formula	space group	system	functional	remark	result
lithium-doped CdTe (F-43m) with a dopant concentration of 9.0×10²⁰ atoms/cm³ (6.25% of the cadmium replaced)	-	regular array of uncharged dopant atoms, r2SCAN+rVV10-optimized cell of the undoped host, spin-orbit effects omitted	r²SCAN	not checked against measurements	Fermi level below the valence band edge (undoped host with as many holes in rigid bands) 0.198 eV; density of states at the Fermi level (undoped host with as many holes in rigid bands) 7.1e+21 per eV per cm³
reaction TiCpCl3* → TiCpCl2* + Cl* on Si-terminated C54-TiSi2(111) precovered with 3.7 N(CH3)2 per nm²	-	1.36 nm² surface supercell	optB88-vdW//rev-vdW-DF2	the same calculation in rev-vdW-DF2 missed its lab check on clean surfaces' barriers; the layer rearranges into a higher form than its reference, and a lower one may exist; it binds differently on the clean surface	energy of the transition state less that on the clean surface, both relative to the gas 0.59 eV
amorphous indium gallium oxide with an atomic In:Ga ratio of 1:5	-	O atom (bonded to 3 Ga; 2.70 Å from the defect) at an O vacancy with one H 3.2 Å away (charge -1; as H on metal; the missing O was bonded to 3 Ga; the metals nearest to the vacant site are Ga at 1.6 Å, In at 1.8 Å, Ga at 2.1 Å, Ga at 3.1 Å and Ga at 3.4 Å)	r²SCAN	such values missed their lab check; a learned potential made the glass; metals trap two of the electrons, and in HSE06 such forms are almost never as stable as charge +1	quadrupole coupling C_Q of ¹⁷O 4.56 MHz; field-gradient asymmetry η 0.26
α-cristobalite SiO2(101) surface with 4.9 single silanol groups/nm²	-	reaction O-Si(SiCl3)Cl2* + iPrOH → O-Si(SiCl3)Cl(OiPr)* + HCl (co-reactant's ligand exchange; following O-H* + Si2Cl6 → O-Si(SiCl3)Cl2* + HCl; the grafted Si is bonded to one O of the surface; SiCl3 = trichlorosilyl), 1.63 nm² surface cell	HSE06-D3(BJ)//r²SCAN+rVV10 with a CCSD(T) cluster correction	r2SCAN+rVV10 missed its lab check on barriers; a higher saddle may lie on the way	activation barrier (from the adsorbed state) 0.71 eV; transition-state energy (relative to the separated reactants) -0.16 eV; reverse barrier (from the adsorbed products) 0.68 eV
amorphous indium zinc oxide with an atomic In:Zn ratio of 1:3	-	O atom (bonded to 1 In and 3 Zn; 3.37 Å from the defect) at an O vacancy (charge +2; the missing O was bonded to 2 In and 1 Zn; nearest metals In at 2.4 Å, In at 2.4 Å, Zn at 2.7 Å, Zn at 3.0 Å and Zn at 3.4 Å)	HSE06 on r²SCAN geometries	such values missed their lab check; a learned potential made the glass	quadrupole coupling C_Q of ¹⁷O 3.44 MHz
gaseous InMe3(OH2)	-	name: aquatrimethylindium	binary-encounter-Bethe (BEB) theory on G0W0 levels//ωB97X-D3(BJ)	not checked against measurements	electron-impact ionization rate coefficient (Maxwellian electrons, kT = 2 eV) 6e-16 m³/s; electron-impact ionization rate coefficient (Maxwellian electrons, kT = 3 eV) 4.3e-15 m³/s; electron-impact ionization rate coefficient (Maxwellian electrons, kT = 5 eV) 2.5e-14 m³/s; electron-impact ionization rate coefficient (Maxwellian electrons, kT = 10 eV) 1.3e-13 m³/s
MgO (magnesium oxide)	Fm-3m	Fe_{Mg}, net spin moment: 5 μB for charge +1, 4 μB for charge 0	r²SCAN	such energies were too low in their lab check	vertical emission energy if radiative (electron capture at charge +1) 2.02 eV; vertical photoionization energy (electron release from charge 0) 4.30 eV; vertical emission energy if radiative (hole capture at charge 0) 1.39 eV; vertical photoionization energy (hole release from charge +1) 3.67 eV
outward B diffusion at Rh(100)	-	1.7 × 10¹⁴ B atoms/cm², migration from the most favorable site 2.15–4.3 Å deep to the most favorable one no deeper than 2.15 Å	BEEF-vdW + harmonic transition-state theory on rescaled rev-vdW-DF2 geometries and vibrations	not checked against measurements	log10 of the rate constant in s⁻¹ (200 °C) -6.1; log10 of the rate constant in s⁻¹ (300 °C) -2.7; log10 of the rate constant in s⁻¹ (400 °C) -0.3
bare tetragonal SrTiO3(001), SrO-ended	-	recoil ejection of Sr from the surface, one trajectory with 11.77 eV imparted along the outward normal to Sr lying 0.19 Å below the uppermost atom and held to the surface by 8 Sr-O bonds, 1.21 nm² surface cell at 0 K	r²SCAN molecular dynamics	-	greatest force pulling the Sr back 4.29 eV/Å; rise of the Sr at the greatest force 2.47 Å; angle of its flight from the normal (as the Sr comes clear) 1 degrees; kinetic energy of its lateral motion (as the Sr comes clear) 0.00 eV; kinetic energy of the slab (as the Sr comes clear) 0.84 eV; largest displacement in the slab (as the Sr comes clear) 0.29 Å
nitrogen-doped polar orthorhombic HfO2 (space group Pca2_1), N on 3.12% of anion sites, compensating V_O on 1.56% of O sites	-	(001) thin film, ε_biaxial = 0%, Hf32O61N2 supercell, coherent switching via Pbcm with oxygen passing through the cation layers	PBEsol	the same calculation in r2SCAN+rVV10 missed its lab check; real films switch at far lower fields	intrinsic coercive field from the path's steepest slope (forward) 20.2 MV/cm; intrinsic coercive field from the path's steepest slope (backward) 19.4 MV/cm
bond-breaking step that turns adsorbed SiIOCH(CH3)2 into adsorbed SiOCH(CH3)2 plus iodine adatom on Si/Ti-terminated Ti5Si3(0001)	-	-	rev-vdW-DF2	this method missed its lab check; the program warned about an electronic state	activation barrier from the adsorbed reactant 0.80 eV
Ba/Nb co-doped tetragonal Hf0.5Zr0.5O2 (P42/nmc) with 6.25% Ba and 12.5% Nb on the cation sites	-	stress-free, Hf13Zr13Nb4Ba2O64 SQS supercell, one configuration	r²SCAN	not checked against measurements; the tetragonal cell is distorted, and is tetragonal only on average	shortest edge of the pseudocubic cell 5.110 Å; middle edge of the pseudocubic cell 5.164 Å; longest edge of the pseudocubic cell 5.403 Å
initially adsorbate-free p(2×2) asymmetric-dimer Si(100) slab with F added at an areal density of 13.5 nm⁻²	-	one impact of a neutral 25 eV H atom, perpendicular incidence, path 0.72 Å from F lying 1.0 Å above the top and 1.81 Å from Si lying 0.2 Å below the top, slab temperature 0 K	r²SCAN molecular dynamics	one trajectory, not a mean	closest approach of the projectile to any F atom 0.77 Å; closest approach of the projectile to any H atom 0.63 Å; closest approach of the projectile to any Si atom 0.78 Å; greatest recoil energy of any of the slab's Si atoms 1.39 eV; greatest recoil energy of any of the slab's F atoms 0.08 eV
bare Al(111)	-	ordered monolayer of the phosphonic acid C8H19O3P (R-PO(OH)2 → RPO3* + H2, R = octyl), 4.84 molecules per nm², 1 per cell	optB88-vdW on rev-vdW-DF2 geometries	this kind of calculation missed its lab check; such changes were mostly too negative; noisy by about 0.05 eV; a thicker slab binds a little more weakly; the molecules pull a cation off the surface, and may etch it	change in work function on coating -1.76 eV
4H-silicon carbide	P63mc	Ca_{Si}, 4H polytype, charge +1, spin 3/2, on the quasi-cubic site of Si, about Cs symmetry, nucleus: Si with 4 C at 1.86 to 1.89 Å, 1.86 Å from the atom with the most spin, mean of 6 alike	DD-PBE0 on HSE06 geometries	a state with opposed spins is lower; the ground state is unsure; the isotropic part lacks core polarization	isotropic ²⁹Si hyperfine coupling a 8.25 MHz; axial ²⁹Si hyperfine coupling b (A∥ = a + 2b) 0.14 MHz
SiO2 with an underlying Si3N4 layer	-	N atom (bonded to 3 Si at 1.71 to 2.06 Å; 3.2 Å from the defect's centre; 3.2 Å into the amorphous Si3N4 from the interface) at an O vacancy (charge -1; spin moment 1 μB; 0.3 Å into the amorphous Si3N4 from the interface) in a stack	PBEsol ΔSCF on HSE06 geometries	atoms' shifts narrowly missed their lab check; one small model of the interface; the carrier is trapped on other atoms nearby	initial-state part of the N 1s shift (relative to the mean line inside the amorphous Si3N4 without the defect) -0.68 eV; final-state (screening) part of the N 1s shift (relative to the mean line inside the amorphous Si3N4 without the defect) -0.35 eV
(10-10) surface of GaN, capped with one OH per top-layer Ga and one H per top-layer N, in which 4.1 OH per nm² have been replaced by Cl	-	surface unit cell of 0.99 nm²	HSE06//r²SCAN+rVV10	-	shift of the vacuum level from the unmodified surface (against the potential deep in the slab) 0.94 eV
substrate-free HfO2 film with a thickness of 6 cation layers, cut parallel to the (100) plane of the polar Pca21 crystal	-	polar axis [001], bare (1×2) slab, 1 Be on Hf sites and 1 oxygen vacancy per 51 Å², dopants in the topmost cation layer	one-shot HSE06 on r²SCAN+rVV10 orbitals and geometries	not checked against measurements; the doped film is only metastable	solution energy (taking up wurtzite BeO and giving off monoclinic HfO2) 0.251 eV per Be
ordered Hf0.5Zr0.5O2	Pc	C_{O}, at an O site coordinated by 1 Hf and 2 Zr (mean distance 2.11 Å), magnetic moment 1 μB in charge state +1 and 0 μB in charge state 0, metastable configuration in charge state +1	DD-r²SCAN	one charge is never the lowest (negative U); the host also self-traps holes; such values missed their lab check	vertical emission energy if radiative (hole capture at charge 0) 2.29 eV; vertical photoionization energy (hole release from charge +1) 4.51 eV
OH-terminated m-ZrO2(-111) (4.5 bridging OH nm⁻²)	-	O atom (bonded to C, and to Zr of the surface) of intact adsorbed butanal, θ = 0.75 nm⁻²	r²SCAN+rVV10	a bond of the surface opens	bond length O-C 1.36 Å; bond length O-Zr (to the surface) 2.05 Å; height above the adsorbate-free surface's top heavy atom 0.4 Å
CoCp2 adsorbed on hydroxylated monoclinic HfO2(001), with 7.6 bridging OH per nm²	-	coverage 0.95 per nm², intact	r²SCAN+rVV10	not checked against measurements	adsorption energy (negative if bound) -0.74 eV
cubic Y2O3	Ia-3	Zn migration by the vacancy mechanism, path: the lowest for long-range travel, on Y's site, paired with a vacancy of Y, charge -4	r²SCAN	the pair may not be bound; a rival form or path lies close; not checked against measurements	migration volume (positive if pressure raises the barrier) -7.5 Å³; slope of the migration barrier with tensile biaxial strain in the (001) plane (minimum over orientations) -23 meV/%; slope of the migration barrier with tensile biaxial strain in the (001) plane (maximum over orientations) 231 meV/%; slope of the migration barrier with tensile strain under uniaxial stress along [110] (minimum over orientations) -53 meV/%; slope of the migration barrier with tensile strain under uniaxial stress along [110] (maximum over orientations) 127 meV/%
pristine Ta(110)	-	Ru atom (in C5H5Ru; bonded to 5 C, and to 4 Ta of the surface) of the adsorbed product of the step RuCp2 → Ru(C5H5)* + C5H5*, θ = 0.81 nm⁻²	RPBE ΔSCF on r²SCAN+rVV10 geometries	not checked against measurements; the product may have lower forms; less sure for a transition metal in a compound	core-level Ru 3d5/2 binding-energy shift (relative to Ru bonded to 10 C in gaseous RuCp2, after adding the adsorbate-free surface's work function) -1.50 eV
a shorted capacitor of tetragonal (P4mm) KNbO3 (001) between Au(001) electrodes	-	16 cation planes thick, ending in NbO2 below and KO above, fcc Au strained to fit the film, abrupt single-domain model, polarized toward the top interface, reached by spontaneous reversal from the opposite polarity	LDA on r²SCAN+rVV10 geometries	not checked against measurements; sensitive to the k-mesh; a band edge is near the Fermi level in r2SCAN+rVV10, so carriers may spill into the film	out-of-plane electric field in the film (negative if it opposes the polarization) 3.8 MV/cm
rutile titanium dioxide	P42/mnm	Co_{Ti}, net magnetization 1 μB (q = 0), 2 μB (q = -1), metastable geometry for q = -1	HSE06	the same atoms are lower as another defect; depends on the cell's size	transition level above valence band (0/-1) 0.70 eV; transition level below conduction band (0/-1) 2.72 eV
gaseous GaC8H20NO in the saturated vapor over solid Ga2(C6H14NO)2(Me)4 (C6H14NO has SMILES CC(C)N([O-])C(C)C)	-	hypothetical molecular solid isotypic with the aluminum analogue, P-1, Z(primitive) = 1	PBE0-D4//rev-vdW-DF2	the same calculation in rev-vdW-DF2 missed its lab check on differences between like compounds; melting and decomposition are ignored; this method overstates metal-organics' vapor pressures, on average over tenfold	mole fraction (at the temperature where the vapor pressure is 1 Torr) 0.0013
surface reaction CH3CHCH3* → CH3CHCH2* + H* over θ-CuAl2(101) (Al/Cu termination)	-	-	harmonic transition-state theory on optB88-vdW//rev-vdW-DF2	the same calculation in rev-vdW-DF2 missed its lab check on barriers	log10 of the forward rate constant in s⁻¹ (200 °C) -1.1; log10 of the forward rate constant in s⁻¹ (300 °C) 1.3; log10 of the forward rate constant in s⁻¹ (400 °C) 3.1; log10 of the backward rate constant in s⁻¹ (300 °C, per site at unit coverages) 6.5
bare Ru(0001) surface	-	one impact of a neutral 75 eV Ar atom, impact along the surface normal, target point offset 0.1 Å from the highest Ru, lateral distances 0.10 Å to top Ru and 1.48 Å to subsurface Ru (2.0 Å deep), substrate temperature 0 K	r²SCAN molecular dynamics	one trajectory, not a mean	kinetic energy of the reflected Ar 18.42 eV; share of its energy that the reflected Ar keeps 24.6 %; exit angle of the reflected Ar (from the normal) 16 degrees; scattering angle of the reflected Ar (from its incident direction) 164 degrees
trisilylamine adsorbed on hydroxylated bixbyite In2O3(111), with 3.4 bridging OH per nm²	-	coverage 0.56 per nm², reacted: split into Si3NH8 (on O) and H (on O), 1 Si-H bond opened	r²SCAN+rVV10	not checked against measurements; electrons probably enter the slab's conduction band, so it's sensitive to the cell and method; other products may be lower	reactive adsorption energy from the gas (negative if exothermic) -2.24 eV
aqueous conversion of [Hf(C2O4)2(OH)2(H2O)]²⁻ (pentagonal bipyramidal, singlet, ligand bound by 4 carboxyl O) to [Hf(C2O4)2(OH)2]²⁻ (octahedral, singlet, ligand bound by 4 carboxyl O)	-	balanced by liquid water; ligand, in any protonation state: oxalate	LC-ωPBE-D3(BJ)/SMD//B3LYP-D4 with no outer waters	not checked against measurements	standard Gibbs energy change at 25 °C -7.3 kJ/mol
a-InGaZnO4 (6.9 OH/nm²)	-	Sn atom (in C2H7O3Sn; bonded to 3 O, and to 2 O of the surface) of the adsorbed product of the step O-Sn(OMe)3* + H2O → O-Sn(OH)(OMe)2* + MeOH (earlier: Sn(OMe)4 monomer binds at O-H and loses OMe as MeOH), θ = 0.86 nm⁻²	r²SCAN on r²SCAN+rVV10 geometries	one small patch, and a learned potential made the glass; the surface is metastable, as it has a lower form; the product may have lower forms	Bader charge of Sn (ground state) 2.44 e; Bader charge of Sn (with the core hole, counting its charge) 2.73 e; adsorbate's gain of Bader electrons with the core hole (which overstates the charge transfer) 0.38
ScAl	Pm-3m	Be diffusion via vacancies, Sc-site substitutional–vacancy pair, vacancy also on the Sc site	optB86b-vdW on r²SCAN geometries	not checked against measurements; the whole cell distorts, so it may depend on the cell's size; an upper bound; activation energies built on it missed their lab check	migration barrier (in all three dimensions) 1.55 eV; top of the highest hop in which the guest moves (above the lowest guest-vacancy pair) 1.27 eV